formula & case & method & result \\
\hline
GaN, layered hexagonal, buckling suppressed by constraint, cation-site dopants Be (25%) and Sn (25%) & stress-free, one quasi-random Ga24Be12Sn12N48 cell & r2SCAN+rVV10 & average Bader charge of Ga 1.67 e; average Bader charge of Be 1.74 e; average Bader charge of Sn 2.10 e; average Bader charge of N -1.79 e \\
zinc blende GaN with Ca on 25% of the cation sites and Nb on 12.5% of the cation sites & stress-free, one quasi-random Ga30Ca12Nb6N48 cell & r2SCAN+rVV10 & average Bader charge of Ga 1.60 e; average Bader charge of Nb 2.31 e; average Bader charge of Ca 1.45 e; average Bader charge of N -1.65 e \\
In-substituted wurtzite GaN (8.33% cation-site substitution) & (0001) film at 0% biaxial strain, one quasi-random Ga44In4N48 cell & r2SCAN+rVV10 & average Bader charge of Ga 1.67 e \\
GaN, layered hexagonal, buckling suppressed by constraint, cation-site dopants Li (8.33%) and Hf (16.7%) & stress-free, one quasi-random Ga36Hf8Li4N48 cell & r2SCAN+rVV10 & average Bader charge of Ga 1.69 e; average Bader charge of Hf 2.37 e; average Bader charge of Li 0.88 e; average Bader charge of N -1.73 e \\
layered hexagonal (held flat) GaN with Gd on 33.3% of the cation sites & clamped to the wurtzite phase's (0001) plane at 0% biaxial strain, one quasi-random Ga32Gd16N48 cell & r2SCAN+rVV10 & average Bader charge of Ga 1.61 e; average Bader charge of Gd 1.88 e; average Bader charge of N -1.70 e \\
GaN, layered hexagonal, buckling suppressed by constraint, cation-site dopants Zn (6.25%) and W (2.08%) & stress-free, one quasi-random Ga44Zn3WN48 cell & r2SCAN+rVV10 & average Bader charge of Ga 1.70 e; average Bader charge of Zn 1.14 e; average Bader charge of W 2.53 e; average Bader charge of N -1.69 e \\